1. orthorhombic Fe3Ni2Rh (Cmmm): r2SCAN meta-GGA mean Fe Bader volume 10.7 Å3, mean Ni Bader volume 12.0 Å3, mean Rh Bader volume 15.6 Å3
2. orthorhombic HfCrGe (Pnma): r2SCAN meta-GGA mean Hf Bader volume 15.1 Å3, mean Cr Bader volume 13.6 Å3, mean Ge Bader volume 21.3 Å3
3. tetragonal CaMnNiAs2 (I-4m2): r2SCAN meta-GGA mean Ca Bader volume 14.0 Å3, mean Mn Bader volume 12.4 Å3, mean Ni Bader volume 14.3 Å3, mean As Bader volume 24.8 Å3
4. cubic Na6SrI8 (Fm-3m): r2SCAN+rVV10 mean Na Bader volume 10.3 Å3, mean Sr Bader volume 19.9 Å3, mean I Bader volume 55.7 Å3
5. tetragonal Mg2PtCu (P4/mmm): r2SCAN meta-GGA mean Mg Bader volume 5.4 Å3, mean Pt Bader volume 29.5 Å3, mean Cu Bader volume 21.1 Å3
6. hexagonal Ti6NiS2 (P-62m): r2SCAN meta-GGA mean Ti Bader volume 11.8 Å3, mean Ni Bader volume 19.4 Å3, mean S Bader volume 19.9 Å3
7. tetragonal CaMg6Ga2 (P4/mmm): r2SCAN meta-GGA mean Ca Bader volume 16.0 Å3, mean Mg Bader volume 17.2 Å3, mean Ga Bader volume 42.6 Å3
8. monoclinic KAg3Te2 (C2/m): r2SCAN+rVV10 mean K Bader volume 22.7 Å3, mean Ag Bader volume 20.3 Å3, mean Te Bader volume 39.4 Å3
9. monoclinic Ca4AgAu2 (Cm): r2SCAN meta-GGA mean Ca Bader volume 17.4 Å3, mean Ag Bader volume 44.3 Å3, mean Au Bader volume 43.5 Å3
10. glaserite-type Tl2MoO4 (P-3m1): r2SCAN meta-GGA mean Tl Bader volume 29.6 Å3, mean Mo Bader volume 11.1 Å3, mean O Bader volume 17.0 Å3
11. orthorhombic Sr3MoN4 (Pmn2_1): r2SCAN meta-GGA mean Sr Bader volume 19.6 Å3, mean Mo Bader volume 12.7 Å3, mean N Bader volume 20.7 Å3
12. triclinic As2Se2S (P-1): r2SCAN+rVV10 mean As Bader volume 23.0 Å3, mean Se Bader volume 29.2 Å3, mean S Bader volume 28.2 Å3
13. orthorhombic Ag2Ni3(HPO4)(PO4)2 (Ima2): r2SCAN+U mean Ag Bader volume 19.0 Å3, mean Ni Bader volume 9.0 Å3, mean H Bader volume 1.4 Å3, mean P Bader volume 2.9 Å3, mean O Bader volume 12.8 Å3
14. monoclinic CsLiSrI4 (P2_1/m): r2SCAN+rVV10 mean Cs Bader volume 41.4 Å3, mean Li Bader volume 3.8 Å3, mean Sr Bader volume 21.3 Å3, mean I Bader volume 55.1 Å3
15. trigonal Y6ZnSi2S14 (P3): r2SCAN meta-GGA mean Y Bader volume 14.5 Å3, mean Zn Bader volume 10.8 Å3, mean Si Bader volume 5.3 Å3, mean S Bader volume 26.3 Å3
16. orthorhombic Mg6IrAu5 (Cmmm): r2SCAN meta-GGA mean Mg Bader volume 5.5 Å3, mean Ir Bader volume 29.6 Å3, mean Au Bader volume 28.2 Å3